DFT results

tetragonal holmium cobalt antimonide HoCo2Sb2 (I4/mmm, No. 139) | DFT-PBE | lattice constant a: 4.248 Å | lattice constant c: 10.76 Å
Ti4CN3 (Pm-3m), at 2.5 GPa | DFT-PBEsol | lattice constant a: 4.213 Å | density: 5.452 g/cm³ | mean distance to the nearest neighbour: 2.106 Å | shortest distance from C to its first shell of neighbours: 2.106 Å | longest distance from C to its first shell of neighbours: 2.106 Å | change in volume: -0.829 %